Simulation summary

hcp Gd [P63/mmc]
functional: PBEsol
lowest zone-centre optic mode frequency (negative when imaginary): 58.32 cm⁻¹

Au3Cu5Sn8 [Pm], +3% uniaxial strain along [001], other dimensions held
functional: PBEsol
mean nearest-neighbor separation: 2.655 Å
shortest bond length from Au to its first coordination sphere: 2.643 Å
maximum first-shell bond length around gold: 2.919 Å